Simulation summary

At the r²SCAN+rVV10 with HSE06 band edges level, a SrS(100)/ScPO4(110) stack shows a VBM of the film relative to the substrate of 3.57 eV and a CBM of the film relative to the substrate of 0.273 eV. At the r²SCAN+rVV10 with HSE06 band edges level, a RbF(100)/Ba2SnO4(001) stack shows a VBM of the film relative to the substrate of -3.01 eV and a CBM of the film relative to the substrate of 0.308 eV.